Calculated properties

With LDA, we obtain for a neutral Cu vacancy (VCu) (4-fold site) in Cu3In2AlO6 [C2/m] (36-atom cell, from the pure elements) (remark: doubtful: it includes the strain energy of another functional's geometry) an E_f of 1.4 eV.

With r²SCAN, we obtain for a (0001)-oriented Mo3InSe3 surface [P63/m] (4.5 Å film) a vacuum work function of 4.6 eV.

Calculations on Ti3CN2 [P-3m1] with GGA-PBE yield an elastic stiffness c33 of 500.7 GPa and an elastic stiffness c44 of 201.3 GPa.

Calculations on Nb3VC2N2 [P3m1] with GGA-PBEsol yield an E_form of -0.8 eV/atom.

With LDA, we obtain for the (11-20) surface of SnGe2SeTe2 [P3m1] (6.3 Å film) a calculated minimum direct band gap of 0.757 eV.

Calculations on a neutral O vacancy (VO) (site 1 of 4) in CdZn3O4 [P3m1] (32-atom cell, from the pure elements) with GGA-PBEsol yield an E_f of 4.3 eV.

Calculations on the (100) surface of GeSiO4 [Pmn21] (8.3 Å film) with LAK (remark: doubtful: it includes the strain energy of another functional's geometry) yield a surface energy per unit area of 2.2 J/m2.

Calculations on K4Na2Al2As3P [Cm] with GGA-PBE yield a density of 2.583 g cm⁻³, an avg. NN distance rNN of 2.849 Å, a lattice constant a of 16.47 Å, a b of 6.471 Å, a unit-cell parameter c of 6.776 Å and a β (conventional cell) of 114.2 °.